First-principles data

With PBEsol+U, we obtain for orthorhombic Mg$_3$Zn$_5$Te$_8$ in Pmm2, No. 25 a calculated largest spacing between adjacent energy levels near the Fermi level of 1.589 eV and a calculated highest occupied to lowest unoccupied eigenvalue gap of 1.589 eV.

With r2SCAN, we obtain for strontium incorporated on the calcium sublattice in orthorhombic Ca$_2$BiNbO$_6$ in Amm2, No. 38 (1-in-8 replacement) a calculated largest spacing between adjacent energy levels near the Fermi level of 3.495 eV and a calculated highest occupied to lowest unoccupied eigenvalue gap of 3.495 eV.

With r2SCAN0, we obtain for neutral germanium on the silicon site (site 1 of 2) in trigonal Ge$_2$Si in P3m1, No. 156 (24-atom supercell) a calculated largest spacing between adjacent energy levels near the Fermi level of 1.855 eV and a calculated highest occupied to lowest unoccupied eigenvalue gap of 1.855 eV.

Calculations on a neutral Au-on-I antisite in RbAuIBr2 in P-1 (30-atom cell) with HSE06@PBE (remark: doubtful) yield a calculated largest spacing between adjacent energy levels near the Fermi level of 1.074 eV.